Calculated properties

Formula; Space group; Theory; Remark; Result
tetragonal MnCo₂Al₃; #123; r²SCAN; -; V/N 12 Å^3/atom
triclinic C₁₄H₁₄N₂S₃; #2; r2SCAN+rVV10; -; "E_above_hull 211 meV per atom; cohesive energy (E_coh) 4.81 eV per atom; density 1.48 g/cc"
monoclinic Cu₂HfTe₂Se; #12; r²SCAN; -; V/N 24 Å^3/atom
orthorhombic BaPt₂Ge; #59; r²SCAN; -; "reflectance dip wavelength 410 nm; reflectance at the dip minimum 34 %"
rhombohedral Hf₂Zn₂C; #166; r²SCAN; metallic, and in good metals electrons carry most of the heat; "bulk modulus divided by modulus of rigidity 1.83; speed of sound (longitudinal) 4.30 km s⁻¹; transverse speed of sound 2.42 km s⁻¹; average speed of sound 2.69 km s⁻¹; Debye temperature 318 K; amorphous limit of the lattice thermal conductivity 0.80 W/m·K"
monoclinic LiSr₂InB₄O₁₀; #14; r²SCAN; -; "electron mass in a direction 9° away from the perpendicular to the b–c plane 0.53 m_e; electron effective mass along b 0.54 m_e; effective mass of electrons at an angle of 9° to the crystallographic c axis 0.70 m_e"
triclinic Ag₂Cr₂O₇; #2; r2SCAN shifted to the HSE06 gap; -; "computed absorption threshold measured from the band-gap energy 0.07 eV; optical absorption edge at 10 μm⁻¹ (direct transitions only) 2.69 eV; α at 589 nm (direct transitions only) 0.00 per μm; theoretical maximum power conversion efficiency of a 0.5 μm thick solar cell from direct absorption 10.9 %"
monoclinic Tl₃Cr₂USe₆; #12; r2SCAN+rVV10; -; V/N 25 Å^3/atom
MgMnPt4Ga2; C2/m; r²SCAN; -; "main component Vzz of the EFG tensor at Mg 0.28 ×10²¹ V/m²; ηQ(Mg) 0.77; absolute value of eQV_zz/h at the magnesium nucleus 1.34 MHz; max. NQR freq. (Mg) 0.369 MHz; main component Vzz of the EFG tensor at Mn 0.85 ×10²¹ V/m²; ηQ(Mn) 0.25"
monoclinic SrMn₃P₂; #12; r²SCAN; -; "Sr 4d partial density of states at the Fermi level per eV per Sr atom 0.22; Mn 3d partial density of states at the Fermi level per eV per Mn atom 0.44; P 3p partial density of states at the Fermi level per eV per P atom 0.072"
tetragonal Hf₂Pt₂InSb; #122; r2SCAN + spin-orbit coupling; -; "spin splitting ΔEVB 0.00 meV; spin-splitting parameter α of the valence band 0.12 eV Å; SOC-induced conduction-band spin splitting 9 meV; conduction-band spin-splitting constant α 0.23 eV Å"
cubic AcMn₃Ga₄O₁₂; #204; r2SCAN+U; -; "occupation n_6d per Ac atom 1.1; barycentre of the filled part of the Ac 6d band referenced to the valence band edge Ev -2.95 eV; occupation n_5f per Ac atom 0.5; barycentre of the filled part of the Ac 5f band referenced to the valence band edge Ev -2.79 eV; occupation n_2p per O atom 5.0; barycentre of the filled part of the O 2p band referenced to the valence band edge Ev -2.27 eV"
orthorhombic ordered Sr₀.₅Ca₁.₅Pt; #26; r²SCAN; -; "interband part of Im ε(ω) at a photon energy of 3 eV 4.9; interband part of Im ε(ω) at a photon energy of 5 eV 6.5"
antiperovskite Ni₃ZnC; -; r²SCAN; -; "mean Bader charge on nickel atoms 0.23 e; mean Bader charge on zinc atoms 0.35 e; mean Bader charge on carbon atoms -1.05 e"
tetragonal ordered Sr₀.₅Ca₀.₅S; #123; HSE06; -; "computed lowest direct bandgap 3.41 eV; computed Eg (with SOC) 3.37 eV"
monoclinic SrTiV₂O₈; #12; r²SCAN; -; "average QTAIM atomic volume of Sr 17.9 Å^3; average QTAIM atomic volume of Ti 6.8 Å^3; average QTAIM atomic volume of V 7.6 Å^3; average QTAIM atomic volume of O 16.4 Å^3"
Tm2Ru2O7; Fd-3m; r²SCAN; -; "11 component of the elastic stiffness tensor in Voigt notation 362 GPa; 12 component of the elastic stiffness tensor in Voigt notation 145 GPa; 44 component of the elastic stiffness tensor in Voigt notation 96.8 GPa"
monoclinic Ag₅Au₅Ga₂; #12; r²SCAN; -; "average QTAIM atomic volume of Ag 16.6 Å^3; average QTAIM atomic volume of Au 19.9 Å^3; average QTAIM atomic volume of Ga 12.9 Å^3"
orthorhombic La₂YNi; #63; r²SCAN; -; V/N 29 Å^3/atom
UOs2Si2; I4/mmm; r²SCAN; -; "volume-normalized absorption cross section of a small nanosphere in water (400–700 nm) 13 μm²/μm³; volume-normalized absorption cross section of a small nanosphere in water (700–1350 nm) 5.9 μm²/μm³"
δ-ZnAu₂(CN)₄; #15; r²SCAN; -; "dNN(C–N) 1.16 Å; dNN(Zn–N) 1.95 Å; dNN(Au–C) 1.97 Å"
tetragonal Hf₂In₄Ga; #127; r²SCAN; -; "mean Bader charge on hafnium atoms 1.05 e; mean Bader charge on indium atoms -0.36 e; mean Bader charge on gallium atoms -0.64 e"
rhombohedral RbCd₃(CO₃)₄; #155; r²SCAN; -; "dNN(C–O) 1.27 Å; dNN(Cd–O) 2.22 Å; dNN(Rb–O) 2.76 Å"
CaZn4Al2; I4/mmm; r²SCAN; -; "interband part of Im ε(ω) at a photon energy of 3 eV 12; interband part of Im ε(ω) at a photon energy of 5 eV 3.0"
C8H7NO3; Pc; r2SCAN+rVV10; -; VB1–VB2 splitting 0.00 eV
monoclinic Cs₂YbP₂O₇; #8; r²SCAN; -; electron effective mass 0.48 m_e
cubic NbMn₄Fe; #216; r²SCAN; -; "main component Vzz of the EFG tensor at Nb -3.08 ×10²¹ V/m²; ηQ(Nb) 0.00; absolute value of eQV_zz/h at the niobium nucleus 23.8 MHz; max. NQR freq. (Nb) 3.97 MHz; main component Vzz of the EFG tensor at Mn -2.30 ×10²¹ V/m²; ηQ(Mn) 0.52"
InPSe2S2; P1; r2SCAN+rVV10; -; "band gap pressure coefficient -81.3 meV/GPa; computed dE_g/d ln V 1.98 eV; computed direct-gap volume deformation potential aV 0.41 eV; bulk modulus 24.3 GPa"
Mg2Pt4Ga3; Cmce; r²SCAN; -; "width of the photon-energy range with hyperbolic dispersion 0.00 eV; mean imaginary part of the interband dielectric function from 800 to 2500 nm 56"
orthorhombic TlCuPuS₃; #63; HSE06; -; computed energy band gap 1.0 eV
low tridymite (SiO₂); #9; r2SCAN shifted to the HSE06 gap; -; "optical absorption edge at 1 μm⁻¹ (direct transitions only) 9.14 eV; computed absorption threshold measured from the band-gap energy 1.63 eV; optical absorption edge at 10 μm⁻¹ (direct transitions only) 9.55 eV; α at 589 nm (direct transitions only) 0.00 per μm; theoretical maximum power conversion efficiency of a 0.5 μm thick solar cell from direct absorption 0.0 %"
TiTc4Al; Cmmm; r²SCAN; -; "nearest-neighbour spacing d(Tc–Tc) 2.61 Å; dNN(Tc–Al) 2.67 Å; dNN(Ti–Tc) 2.67 Å"